{"formula": "fcc nickel hydride", "xc": "rev-vdW-DF2", "shortest H-H interatomic distance [angstrom]": 2.621, "nearest H–Ni separation [angstrom]": 1.854, "shortest Ni-Ni interatomic distance [angstrom]": 2.621}